Simulation summary

SiH2Cl2 on GaN(0001) carrying F at a 3:4 ratio to the top Ga atoms, coverage 0.95 per nm², reacted: split into SiH2Cl (on F and Ga) and Cl (on Ga), 1 Si-Cl bond opened by r²SCAN+rVV10 (remark: not checked against measurements; the slab has an unscreened polarization field; other products may be lower) => E_ads for reactive adsorption from the gas phase (negative if exothermic) -1.96 eV